Simulation summary

r2SCAN meta-GGA predicts that the (001) surface of RbAlTi₃O₈ (rubidium aluminum titanium oxide) (Cm) (remark: may be polar) has an E_surf of 1.03 J/m².
r2SCAN meta-GGA gives the (310) surface of NbOsB (niobium osmium boride) (Pbam) an E_surf of 3.40 J/m².
r2SCAN meta-GGA gives the (011) surface of HoFeCo (Imma) an E_surf of 1.70 J/m².
r²SCAN+rVV10 predicts that the (112) surface of Ca-Au compound CaAu₂ (Imma) has an E_surf of 1.03 J/m².
r2SCAN meta-GGA predicts that the (101̄2) surface of ordered YMg₀.₅Zn₁.₅ (P3̄m1) has an E_surf of 1.16 J/m².
r2SCAN meta-GGA gives the (101̄1) surface of Tb-Pt-In compound TbPtIn (P6̄2m) an E_surf of 1.27 J/m².
r2SCAN meta-GGA predicts that the (010) surface of Ca₂P₂Se₆ (P2₁/c) has an E_surf of 0.30 J/m².
r2SCAN meta-GGA gives the (331) surface of ordered Hf₀.₅Zr₀.₅Fe₂ (F4̄3m) an E_surf of 2.62 J/m².
r2SCAN meta-GGA gives the (103) surface of Mg₂ZnO₃ (magnesium zinc oxide) (Immm) an E_surf of 0.99 J/m².
r2SCAN meta-GGA predicts that the (100) surface of NaPaO₃ (sodium protactinium oxide) (Pm3̄m) has an E_surf of 0.76 J/m².
r²SCAN+rVV10 gives the (010) surface of Sc₂SiSe (Cmcm) an E_surf of 0.49 J/m².
r2SCAN meta-GGA predicts that the (100) surface of Ga2Se5 (I4/m) has an E_surf of 0.18 J/m².
r2SCAN meta-GGA gives the (010) surface of Ba2Al3Ge (Pmm2) an E_surf of 0.84 J/m².
r2SCAN meta-GGA predicts that the (211) surface of YbNi₄P₂ (ytterbium nickel phosphide) (P4₂/mnm) (NM calculation) has an E_surf of 1.61 J/m².
r2SCAN meta-GGA predicts that the (102) surface of AgCuInGaTe₄ (I4̄) has an E_surf of 0.35 J/m².
r2SCAN meta-GGA gives the (112) surface of LuAsO₄ (lutetium arsenate) (I4₁/a) an E_surf of 1.18 J/m².
r2SCAN meta-GGA predicts that the (310) surface of HgCd₂Te₃ (mercury cadmium telluride) (Cmc2₁) has an E_surf of 0.19 J/m².
r²SCAN+rVV10 predicts that the (112̄0) surface of Ta-Be-Zn compound Ta₂Be₃Zn (R3̄m) has an E_surf of 2.97 J/m².
r²SCAN+rVV10 predicts that the (010) surface of NaAlF₄ (sodium tetrafluoroaluminate) (Cmcm) has an E_surf of 0.40 J/m².
r2SCAN meta-GGA gives the (112) surface of CdSnGeAsP (P1) an E_surf of 0.67 J/m².
r2SCAN meta-GGA predicts that the (131) surface of Na3Sr2TaO6 (C2/m) has an E_surf of 0.63 J/m².
r2SCAN meta-GGA predicts that the (100) surface of BaLu₂O₄ (barium lutetium oxide) (Pnma) has an E_surf of 0.99 J/m².
r2SCAN meta-GGA predicts that the (001) surface of GdFe₂Ge₂ (gadolinium iron germanide) (I4/mmm) has an E_surf of 1.62 J/m².
r²SCAN+rVV10 predicts that the (0001) surface of ilmenite-type cadmium titanate has an E_surf of 1.05 J/m².
r2SCAN meta-GGA predicts that the (211) surface of MgRhP (magnesium rhodium phosphide) (P2₁3) (remark: perhaps lowered by a distortion) has an E_surf of 0.87 J/m².
r²SCAN+rVV10 gives the (010) surface of Na13Cd2 (P-1) an E_surf of 0.31 J/m².
r²SCAN+rVV10 predicts that the (11-1) surface of Cu2HgSiTe3Se (Cm) has an E_surf of 0.49 J/m².
r2SCAN meta-GGA predicts that the (010) surface of Dy-Mg-In compound Dy₃MgIn (Cmcm) has an E_surf of 1.17 J/m².
r²SCAN+rVV10 predicts that the (113) surface of Mg4TeSe2S (P-4m2) has an E_surf of 0.70 J/m².
r2SCAN meta-GGA predicts that the (001) surface of Zn2TiO4 (P4322) has an E_surf of 1.07 J/m².
r2SCAN meta-GGA gives the (211) surface of CaO3 (Aea2) (remark: may be polar) an E_surf of 1.04 J/m².
r2SCAN meta-GGA predicts that the (213̄1) surface of Sc-Hf-Zr compound ScHf₃Zr₂ (P6̄2m) has an E_surf of 1.89 J/m².